DFT results

r2SCAN run on Ca in contact with diamond(111) finished: interface energy = 2.76 J/m2
r2SCAN run on ZrNi in contact with InGaAs2(001) finished: interface energy = -0.59 J/m2
r2SCAN run on Pd3Pb in contact with GaAs(100) finished: interface energy = 0.35 J/m2
r2SCAN run on La3Sn7 in contact with Si(100) finished: interface energy = 0.62 J/m2
r2SCAN run on MgGa2 on 6H-SiC(0001) finished: interface energy = 1.38 J/m2
r2SCAN run on TaIr3 in contact with Si(100) finished: interface energy = 0.03 J/m2
r2SCAN run on Hf2Au on c-BN(001) finished: interface energy = 2.13 J/m2
r2SCAN run on HfN in contact with diamond(100) finished: interface energy = 3.76 J/m2
r2SCAN run on MoIr on GaAs(110) finished: interface energy = 1.24 J/m2
r2SCAN run on CuGa2 on 3C-SiC(110) finished: interface energy = 2.09 J/m2
r2SCAN run on ZrPt3 in contact with Si(100) finished: interface energy = 0.01 J/m2
r2SCAN run on Tm in contact with InAs(110) finished: interface energy = -2.94 J/m2
r2SCAN run on TiOs in contact with ZnO(000-1) finished: interface energy = -0.45 J/m2
r2SCAN run on TiAl in contact with 6H-SiC(0001) finished: interface energy = 0.70 J/m2
r2SCAN run on Mg5Ga2 on 6H-SiC(000-1) finished: interface energy = 1.26 J/m2
r2SCAN run on Sc5Si3 in contact with Si(111), with interfacial In finished: interface energy = 0.59 J/m2